| crystal | symmetry | functional | result |
|---|---|---|---|
| CaMnO₂ | P2₁/m, no. 11 | r²SCAN+U | electron effective mass at 14° from c* 0.38 m_e; electron effective mass along the b axis 0.39 m_e; electron effective mass in a direction tilted 14 degrees from the a axis 0.42 m_e |
| Li₄CoSiO₆ | C2, no. 5 | r²SCAN+U | electron effective mass at 17° from the normal to the bc plane 7.4 m_e; electron effective mass along the b axis 23 m_e; electron m* at 17° relative to the c axis 25 m_e |